DFT results

Q: What does DFT-HSE06 give for Ag2FCl (P4/mmm)?
A: The computed direct band gap is 4.229 eV.

Task: estimate the optB86b-vdW result for Ge2SiN4 (Cc) (under biaxial strain of -3% in the (010) plane).
Answer: effective mass of electrons 0.32 m0

Task: estimate the revPBE result for YRe2SiC (Cmcm) (uniaxially strained by -0.75% along [100]).
Answer: computed band gap 0.00 eV

Q: What does DFT-PBE give for YPdIn (F-43m)?
A: The bulk elastic modulus is 73 GPa.

Q: What does DFT-PBE give for Ti2Mo3Ni (Cm) (under an applied pressure of 6 GPa)?
A: The maximum distance from Mo to its first-shell neighbors is 3.013 Å and the relative volume change is -3.025 %.

Task: estimate the PET-OMat-S (machine-learned potential) result for Zn4SiIBr3 (P-43m) (remark: without LO-TO splitting).
Answer: ω_max(Γ) 268 1/cm

Q: What does MACE-MPA-0 (machine-learned potential) give for NaHgP (P4/nmm) (remark: without LO-TO splitting)?
A: The ω_max(Γ) is 238 1/cm.

Q: What does DFT (LDA) give for ilmenite potassium metaantimonate (shear strain of +2.25% between the [0001] and [11-20] directions)?
A: The effective mass of electrons is 0.43 m0.

Task: estimate the PBE+U result for Na2EuCP2 (P21/c).
Answer: formation energy -0.20 eV per atom

Task: estimate the CHGNet 0.3.0 (machine-learned potential) result for Al4P3Sb (Cm).
Answer: volume 22.5 Å3/atom

Q: What does PBE+U give for Pd3Fe2PtO8 (P-1)?
A: The formation energy is -1.00 eV per atom.

Task: estimate the SevenNet-0 (machine-learned potential) result for Fe6GaBi (P-6m2).
Answer: second-order elastic constant C44 21.62 GPa